DFT results

At the DD-RSH-CAM level, VOBr3 (space group Aem2) shows a calculated minimum vertical band gap of 4.613 eV.
According to DFT-HSE06, LuGaO3 (space group Pm-3m) has a calculated minimum vertical band gap of 5.425 eV and a m_h* (harmonic average over directions) of 0.772 m₀.
At the HSE06+D3(BJ) level, C6H8I4Hg2N2 (space group P-1) shows a calculated minimum vertical band gap of 3.381 eV, a G_H of 4.76 GPa, a polycrystalline Young's modulus (Hill) of 12.35 GPa and a ν (Hill average) of 0.297.
At the PBEsol0 level, Pb3Sn2ZnS6 (space group C2/m) shows a calculated minimum vertical band gap of 1.152 eV.